Computed values

crystal, case, method, remark, result
anatase-type TiO2 with Zr occupying 1 of the Ti sites in 8 formula units, "(001) film at -2% biaxial strain, space group P2, the ideal anatase cell's axes a ≤ b", GGA-PBEsol, not checked against measurements; its symmetry isn't settled; includes local shifts around the defects, mean polar displacement Δ_Ti along a 0.001 Å; mean Ti polar displacement along the b axis 0.001 Å; mean Ti polar displacement along the c axis 0.000 Å; ionic contribution to the polarization based on formal charges 0.1 μC/cm²
anatase-type TiO2 with Ce occupying 4 of the Ti sites in 8 formula units, "P21, one SQS, σ_ij = 0, ideal anatase frame with a ≤ b", GGA-PBEsol, not checked against measurements; the anatase cell is probably only metastable; the anatase cell is partly reconstructed; functionals disagree on how polar it is; includes local shifts around the defects, mean polar displacement Δ_Ti along a 0.109 Å; mean Ti polar displacement along the b axis 0.109 Å; mean Ti polar displacement along the c axis 0.000 Å; ionic contribution to the polarization based on formal charges 8.3 μC/cm²
perovskite CaTiO3 with 4 Ti replaced by Zr in a supercell of 8 formula units, "single stress-free SQS cell, P1, axes a_pc ≤ b_pc ≤ c_pc", r2SCAN+rVV10, not checked against measurements; includes local shifts around the defects, mean polar displacement Δ_Ti along a 0.065 Å; mean Ti polar displacement along the b axis 0.046 Å; mean Ti polar displacement along the c axis 0.063 Å
anatase TiO2 supercell of 12 formula units with 1 Ti replaced by Pb and 1 O vacancy, "energetically preferred among sampled configurations, mechanically free, P1 structure, axes a ≤ b of the anatase parent cell", LDA, not checked against measurements; the anatase cell is partly reconstructed; includes local shifts around the defects, mean polar displacement Δ_Ti along a 0.051 Å; mean Ti polar displacement along the b axis 0.002 Å; mean Ti polar displacement along the c axis 0.044 Å; ionic contribution to the polarization based on formal charges 12.5 μC/cm²
rutile (100) TiO2/ZrO2 SL, "1/3 cation-layer stacking, stress-free, P2 symmetry, ideal rutile axes", LDA, not checked against measurements; undoped rutile TiO2 comes out much too soft, mean polar displacement Δ_Ti along a 0.000 Å; mean Ti polar displacement along the b axis 0.000 Å; mean Ti polar displacement along the c axis 0.272 Å
perovskite-structured SrTiO3, "(110) film clamped to the lattice of CaRuO3, space group Imm2, pseudocubic axes a ≤ b", r2SCAN+rVV10, not checked against measurements; functionals disagree on whether it's polar; omits the quantum motion that keeps real SrTiO3 non-polar, mean polar displacement Δ_Ti along a 0.016 Å; mean Ti polar displacement along the b axis 0.015 Å; mean Ti polar displacement along the c axis 0.000 Å
rutile TiO2 supercell (8 formula units) with 1 Be and 2 Sb substituting for Ti atoms, "lowest-energy configuration in the search, zero-stress geometry, symmetry P1, a ≤ b along the parent rutile axes", LDA, not checked against measurements; the rutile cell is partly reconstructed; undoped rutile TiO2 comes out much too soft; includes local shifts around the defects, mean polar displacement Δ_Ti along a 0.065 Å; mean Ti polar displacement along the b axis 0.044 Å; mean Ti polar displacement along the c axis 0.059 Å
anatase-type TiO2 with Hf occupying 1 of the Ti sites in 8 formula units, "(101) film at -2% biaxial strain, space group Cm, the ideal anatase cell's axes", LDA, not checked against measurements; includes local shifts around the defects, mean polar displacement Δ_Ti along a 0.021 Å; mean Ti polar displacement along the b axis 0.000 Å; mean Ti polar displacement along the c axis 0.001 Å; ionic contribution to the polarization based on formal charges 1.6 μC/cm²